compound & space group & system & method & remark & result \\
\hline
Zr2NbBi & P4/mmm & - & HSE06 & - & computed band gap 0.00 eV \\
cubic trinickel silicide & No. 221 & point defect $\mathrm{Re_{Si}}$, 1 in every 8 substituted & r²SCAN & - & density of states within about 0.4 eV of the Fermi level 0.631 states/eV per atom \\
tetragonal AlFe$_2$Si & No. 123 & (110) face, 3.9 Å thick layer & r²SCAN & doubtful & spin polarisation near the Fermi level -53.06 % \\
monoclinic Al$_7$Co & No. 10 & - & SevenNet-l3i5 (machine-learned potential) & - & bulk modulus 85 GPa \\
tetragonal GeNiZr$_4$ & No. 97 & (100) face, 9.7 Å thick layer & LDA & - & density of states within about 0.2 eV of the Fermi level 1.292 states/eV per atom \\
Mg15Mn & P-6m2 & Au substituting for Mg (site 2 of 5), 1 in 30 & PBEsol & doubtful & net spin moment of the cell 6.944 μB \\
rhombohedral Ga$_6$InSb$_7$ & No. 160 & point defect $\mathrm{Cu_{i}}^{0}$, calculated in a cell of 42 atoms & r²SCAN & - & largest shift of a host atom 0.100 Å \\
trigonal C$_4$Hf$_5$N$_2$Zr & No. 156 & point defect $\mathrm{P_{C}}$ (site 1 of 4), 1 in every 16 substituted & r²SCAN & - & lattice constant a 3.286 Å; lattice constant c 16.08 Å; mean distance from the doped site to its 6 nearest neighbours 2.422 Å; change in volume per atom 1.765 % \\